Formula	Symmetry	Case	Method	Remark	Relative energy E_rel (reference: P63mc ordering) [meV/atom]
TiSiC₂	P3m1, no. 156	P3m1 site ordering, fraction of unlike pairs = 38%	PBEsol	doubtful: it includes the strain energy of another functional's geometry	-32.98
WAsBr	P3m1, no. 156	-	MACE-MPA-0 (machine-learned potential)	doubtful: it includes the strain energy of another functional's geometry	45.34
WSSe	P6̄m2, no. 187	P6̄m2 site ordering, fraction of unlike pairs = 35%	GFN1-xTB (tight binding)	-	1.162
MgHgSe₂	P3m1, no. 156	P3m1 site ordering, fraction of unlike pairs = 12%	SevenNet-l3i5 (machine-learned potential)	-	-18.57